Computed values

An O atom (bonded to 2 In and 1 Zn at 1.94 to 2.11 Å) in low-density amorphous InGaZnO4 (5.53 g/cm³) (defect-free quenched configuration #7) was studied in LAK on r2SCAN geometries (remark: such values missed their lab check; a learned potential made the glass; the sign means little, as η is near 1), where its quadrupole coupling C_Q of ¹⁷O equals -3.14 MHz.